{"compound": "AuGa2AlSb4", "space_group": "C2/m, monoclinic", "method": "r2SCAN", "frequency of the lowest Γ-point optical mode (negative values denote imaginary frequencies) [cm-1]": 42.68}
{"compound": "TaNbRu4Ir2", "space_group": "I4/mmm, tetragonal", "system": "using the TaNbRu4Ni2 cell parameters", "method": "SevenNet-0 (machine-learned potential)", "frequency of the lowest Γ-point optical mode (negative values denote imaginary frequencies) [cm-1]": 70.72}
{"compound": "Ag2HgSnS4", "space_group": "I-42m, tetragonal", "system": "[001] axis strained by +1%, remaining dimensions unchanged", "method": "MACE-MPA-0 (machine-learned potential)", "frequency of the lowest Γ-point optical mode (negative values denote imaginary frequencies) [cm-1]": 32.12}
{"compound": "Ba2PdH4", "space_group": "I4/mmm, tetragonal", "method": "PBEsol", "remark": "doubtful", "directional harmonic mean hole mass ⟨1/m_h*⟩⁻¹ [m_0]": 2.653}
{"compound": "chalcopyrite AgAlTe2", "system": "-1.6% [110] uniaxial strain", "method": "PBEsol", "remark": "doubtful", "average high-frequency dielectric constant": 9.153, "directionally averaged long-wavelength refractive index": 3.025}
{"compound": "LaCuSb", "space_group": "P63/mmc, hexagonal", "method": "MACE-MPA-0 (machine-learned potential)", "volume per atom [Å^3/atom]": 24.9}
{"compound": "Sc2InGaN4", "space_group": "C2/m, monoclinic", "method": "vdW-DF3-opt2", "volume per atom [Å^3/atom]": 11.3}
{"compound": "Pd4Au3Al", "space_group": "I4/mmm, tetragonal", "method": "TM", "density of states within about 0.2 eV of the Fermi energy [states/eV per atom]": 0.201}
{"compound": "InGeCrF6", "space_group": "P3, trigonal", "system": "+1.5% [11-20] uniaxial strain", "method": "LDA", "net magnetization [Bohr magnetons per atom]": 0.33}
{"compound": "Ta4WC2N3", "space_group": "P3m1, trigonal", "method": "PBEsol", "frequency of the lowest Γ-point optical mode (negative values denote imaginary frequencies) [cm-1]": 83.47, "phonon-limited in-plane resistivity ρ_ab at room temperature [μΩ cm]": 15.91, "ρ_c (phonon-limited, 300 K) [μΩ cm]": 404.6, "EPC constant λ": 0.219, "300 K electron mean free path [nm]": 9.568}
{"compound": "SrTaO3", "space_group": "P4/mbm", "method": "HISS+SOC", "density of states within about 0.4 eV of the Fermi energy [states/eV per atom]": 0.196}
{"compound": "MoN", "space_group": "P63/mmc, hexagonal", "system": "+0.75% [0001] uniaxial strain", "method": "r2SCAN", "average strain perpendicular to the loading direction [%]": -0.183}
{"compound": "RbSnP", "space_group": "R3m, rhombohedral", "method": "HSE06", "calculated band-gap energy [eV]": 1.44}
{"compound": "SiGeO4", "space_group": "Cc, monoclinic", "system": "(001) plane strained biaxially by -0.8%", "method": "r2SCAN", "frequency of the lowest Γ-point optical mode (negative values denote imaginary frequencies) [cm-1]": 30.22, "average high-frequency dielectric constant": 2.365, "directionally averaged long-wavelength refractive index": 1.538}
{"compound": "Mg4TaNbN6", "space_group": "C2, monoclinic", "method": "rVV10", "formation energy per atom [eV/atom]": -1.18}
{"compound": "HfTaIn4", "space_group": "P4/mmm, tetragonal", "method": "rev-vdW-DF2", "density of states within about 0.2 eV of the Fermi energy [states/eV per atom]": 0.468, "Hill-averaged shear modulus G_H [GPa]": 35.27, "Young's modulus E in the Hill approximation [GPa]": 93.13, "elastic stiffness c11 [GPa]": 111.1, "elastic stiffness c12 [GPa]": 87.70, "elastic stiffness c13 [GPa]": 48.66}
{"compound": "Nb2Si", "space_group": "I4/mcm, tetragonal", "method": "r2SCAN", "density ρ [g cm⁻³]": 7.263, "average distance from each atom to its closest neighbor [Å]": 2.614, "length of lattice vector a [Å]": 6.185, "c lattice constant [Å]": 5.114, "mean bond length between the Nb site and its 15 nearest neighbours [Å]": 3.034}
{"compound": "Y2Sc6C", "space_group": "Fm-3m", "method": "PBEsol", "frequency of the lowest Γ-point optical mode (negative values denote imaginary frequencies) [cm-1]": 67.58, "EPC constant λ": 0.593, "300 K electron mean free path [nm]": 1.695}
{"compound": "NbNiSn", "space_group": "P63/mmc, hexagonal", "method": "PBEsol", "elastic stiffness c33 [GPa]": 255.7, "elastic stiffness c44 [GPa]": 80.86, "isotropically averaged Drude plasma energy [eV]": 2.690, "bare in-plane plasma frequency ω_p,ab [eV]": 2.414, "free-carrier plasma energy in the c direction [eV]": 3.171, "bulk resistivity × MFP, directional mean [10⁻¹⁶ Ω m²]": 17.56}
{"compound": "Li3BiSe3S", "space_group": "Cm, monoclinic", "method": "HSE06", "calculated band-gap energy [eV]": 1.52}
{"compound": "CsISO2", "space_group": "Cm", "method": "r2SCAN", "average high-frequency dielectric constant": 3.225, "directionally averaged long-wavelength refractive index": 1.796}
{"compound": "Sr2BiSbO6", "space_group": "R-3, rhombohedral", "method": "r²SCAN+rVV10", "volume per atom [Å^3/atom]": 14.7}
{"compound": "Li3LaSb2", "space_group": "P-3m1", "method": "LAK", "calculated band-gap energy [eV]": 0.48}
{"compound": "Cd2Hg2SSeTe2", "space_group": "Amm2, orthorhombic", "method": "SCAN", "remark": "doubtful: it includes the strain energy of another functional's geometry", "formation energy per atom [eV/atom]": -0.36}
{"compound": "Cu2CdSiS2Te2", "space_group": "C2", "system": "+2% uniaxial strain along [001]", "method": "PET-OMat-S (machine-learned potential)", "remark": "without LO-TO splitting", "top zone-centre optical mode [cm-1]": 438}
{"compound": "BaIn2Sb", "space_group": "P4mm, tetragonal", "method": "HSE06", "elastic stiffness c13 [GPa]": 19.71, "elastic stiffness c33 [GPa]": 43.91, "elastic stiffness c44 [GPa]": 20.88, "ν (Hill average)": 0.269, "longitudinal wave velocity of the polycrystalline aggregate [km/s]": 2.943, "v_t (polycrystal) [km/s]": 1.654}
{"compound": "K2SnSeTe", "space_group": "P21/m, monoclinic", "method": "rev-vdW-DF2", "calculated band-gap energy [eV]": 0.81}
{"compound": "L12 TiCo3", "system": "(111) plane strained biaxially by -1.2%", "method": "MACE-MPA-0 (machine-learned potential)", "remark": "without LO-TO splitting", "top zone-centre optical mode [cm-1]": 293}
{"compound": "HfCoGe2", "space_group": "P4/nmm", "method": "PET-OMat-S (machine-learned potential)", "frequency of the lowest Γ-point optical mode (negative values denote imaginary frequencies) [cm-1]": 92.56}
{"compound": "rock-salt InN", "space_group": "Fm-3m", "system": "-1.5% uniaxial strain along [110]", "method": "r2SCAN", "total energy per atom referenced to zero strain [meV per atom]": 2.639, "tension-positive uniaxial stress [GPa]": -4.526}
{"compound": "Hf3Rh2Pt", "space_group": "P4/mmm, tetragonal", "method": "rev-vdW-DF2", "remark": "doubtful", "density of states within about 0.2 eV of the Fermi energy [states/eV per atom]": 0.922}
{"compound": "Ti6AlInN2", "space_group": "Fm-3m, cubic", "method": "LDA", "density of states within about 0.4 eV of the Fermi energy [states/eV per atom]": 1.046, "frequency of the highest optical mode at Γ in the computed cell [cm-1]": 649.5}